At the r2SCAN molecular dynamics level, the recoil ejection of Hf from the surface of a-HfO₂ with each replaced O exchanged for 2 F, 0.8 per nm², starting from the bare surface (outward normal recoil of Hf (5 Hf-O, 1 Hf-F surface bonds, depth 1.08 Å below the top atom), cell area 1.19 nm², 0 K) (remark: not checked against measurements; may be off, as the trajectory didn't conserve energy well; it passes close to another atom; a learned potential made the glass; from the kinematics of one elastic head-on hit from behind, so not a sputtering threshold) shows an incident He ion energy Ei at which T_max reaches the recoil threshold of 222 eV, an incident Ne ion energy Ei at which T_max reaches the recoil threshold of 52.3 eV, an incident Ar ion energy Ei at which T_max reaches the recoil threshold of 31.9 eV, an incident Kr ion energy Ei at which T_max reaches the recoil threshold of 21.9 eV, an incident Xe ion energy Ei at which T_max reaches the recoil threshold of 19.5 eV and a knock-on threshold (incident electron energy) of 848 keV.